With r²SCAN, we obtain for Si13C12N (space group R3) a bulk elastic modulus of 230 GPa.

With r2SCAN+U, we obtain for FeMnKO4 (space group P21/m) a bulk elastic modulus of 84 GPa.

Calculations on Hf3B4N (space group R-3m) with r²SCAN yield a bulk elastic modulus of 261 GPa.

Calculations on Al2CuNaTe4 (space group C2/m) with r2SCAN+rVV10 yield a bulk elastic modulus of 26 GPa.

With r2SCAN+U+rVV10, we obtain for Mn4Pb3SrS4Br8 (space group Pm) a bulk elastic modulus of 38 GPa.

Calculations on Sn2Ir3Sb (space group P-62m) with r²SCAN yield a bulk elastic modulus of 166 GPa.

Calculations on SnGa2CdP4 (space group P-42m) with r2SCAN+rVV10 yield a bulk elastic modulus of 78 GPa.

Calculations on CuNi6Mn (space group Fm-3m) with r²SCAN yield a bulk elastic modulus of 193 GPa.